formula & case & theory & remark & anharmonic frequency (Morse estimate) [cm⁻¹] \\
\hline
hydroxylated α-Al2O3(0001) (15.3 bridging OH/nm²) & band of the O-H stretch of hydrogen-bonded OH bonded to two Al (the higher in wavenumber of 2 such; one mode per cell) at the reacting site before the step O-SiMe3* + Al2Me6 → O-Al2Me5* + SiMe4 (earlier: SiMe3(NMe2) binds at O-H and loses NMe2 as HNMe2), 1.4 nm² supercell & r2SCAN+rVV10 & such values missed their lab check in r2SCAN+rVV10; rough for a hydrogen-bonded group & 3666 \\
OH-terminated α-cristobalite SiO2(101) with 4.9 single Si-OH groups per nm² & band of the O-H stretch of weakly hydrogen-bonded OH bonded to Hf and Si (one mode per cell) at the reacting site after the step B-O-H* + Hf(NMe2)4 → B-O-Hf(NMe2)3* + HNMe2 (earlier: BCl3 binds at O-H and loses Cl as HCl, then H2O replaces the grafted group's Cl with OH, releasing HCl (twice)), 1.6 nm² supercell & r2SCAN+rVV10 & such values missed their lab check in r2SCAN+rVV10; the product may have lower forms; rough for a hydrogen-bonded group & 3384 \\
β-Si3N4(0001) (NH2: 6.0 nm⁻², NH: 6.0 nm⁻²) & band of the N-H stretch of hydrogen-bonded NH2 bonded to Hf and Si (the lower in wavenumber of 2 such; one mode per cell) at the reacting site before the step N-HfCl2(NH2)* + NH3 → N-HfCl(NH2)2* + HCl (earlier: HfCl4 binds at N-H and loses Cl as HCl, then NH3 replaces the grafted group's Cl with NH2, releasing HCl), 1.5 nm² supercell & r2SCAN+rVV10 & such values missed their lab check in r2SCAN+rVV10; rough for a hydrogen-bonded group & 3005 \\